| Compound | Symmetry | System | Functional | Remark | Surface energy σ [J/m^2] |
|---|---|---|---|---|---|
| Mg$_2$AgGaS$_4$ | I$\bar{4}$2m, tetragonal | (100) face, 14.2 Å thick film | r2SCAN | - | 0.9 |
| TiNbO4 | Pmma | (100) surface, 5.8 Å film | r2SCAN | - | 0.3 |
| ordered Mg$_{0.5}$Hg$_{0.25}$Zn$_{0.25}$S | I$\bar{4}$2m, tetragonal | (100) face, 8.5 Å thick film | WC | doubtful: it includes the strain energy of another functional's geometry | 1.3 |
| Mg$_2$AuGaSe$_4$ | I$\bar{4}$2m, tetragonal | (100) face, 14.8 Å thick film | SG4 | doubtful: it includes the strain energy of another functional's geometry | 0.5 |
| Ba3LaO4 | C2/m | (010) surface, 7.5 Å film | vdW-DF-cx | doubtful: it includes the strain energy of another functional's geometry | 1.2 |
| SrRu2Ge2 | Fddd | (001) surface, 9.7 Å film | LDA | - | 2.4 |
| Pt$_4$Au | I4/m, tetragonal | (100) face, 9.4 Å thick film | r2SCAN+SOC | doubtful: it includes the strain energy of another functional's geometry | 1.9 |
| Co$_3$Ni | R$\bar{3}$m, rhombohedral | (11$\bar{2}$0) face, 7.3 Å thick film | HSE06 | doubtful: it includes the strain energy of another functional's geometry | 1.9 |
| ReGaSi | P4/nmm, tetragonal | (110) face, 6.7 Å thick film | HSEsol | doubtful: it includes the strain energy of another functional's geometry | 2.5 |
| Ag$_5$Cu$_3$ | C2/m, monoclinic | (100) face, 13.5 Å thick film | MEAM (force field) | - | 1.0 |
| MnCu$_2$Zn$_6$ | C2/m, monoclinic | (010) face, 7.6 Å thick film | r2SCAN | not the ground state | 1.3 |
| Co$_2$Ni | I4/mmm, tetragonal | (110) face, 6.9 Å thick film | PET-OMat-S (machine-learned potential) | - | 2.5 |
| Ta$_3$Ni$_2$ | I4/mmm, tetragonal | (110) face, 8.9 Å thick film | EAM (force field) | - | 1.9 |
| Rh$_3$Ga | Pm$\bar{3}$m, cubic | (111) face, 6.6 Å thick film | HSE06 | doubtful: it includes the strain energy of another functional's geometry | 1.6 |
| VMo$_2$ | C2/m, monoclinic | (001) face, 8.7 Å thick film | r2SCAN+rVV10 | - | 3.3 |
| Ta$_3$Se$_4$ | P6$_3$/m, hexagonal | (11$\bar{2}$0) face, 10.0 Å thick film | PET-OMat-S (machine-learned potential) | - | 1.2 |